We ran r2SCAN on Cu2Sb-type MnAlGe in P4/nmm and found that its shear modulus is 72 GPa and its Young's modulus is 177 GPa.

We ran r²SCAN+U on monoclinic WCr7Na8O16 in P2/m and found that its magnetic moment is 0.00 μB/atom.

We ran r²SCAN+D4 on monoclinic NO2 (nitrogen(IV) oxide) in P21/m and found that its formation energy is -0.11 eV/atom.

We ran TASK on CsNaThF6 in P-3 and found that its calculated excess of the least direct gap over the band gap in TASK is 0.05 eV.

We ran r2SCAN on NaLu3CO3 in Pm-3m and found that its magnetic moment is 0.00 μB/atom.

We ran r²SCAN+U on CrVO4-type titanium(III) orthophosphate and found that its shear modulus is 66 GPa and its Young's modulus is 165 GPa.

When orthorhombic CsSrI3 (cesium strontium iodide) in Cmcm is calculated with r²SCAN+rVV10, the bulk modulus is 16 GPa.

When tetragonal ordered Mg0.5Zn0.5Po in P-4m2 is calculated with r2SCAN, the calculated band gap is 0.81 eV.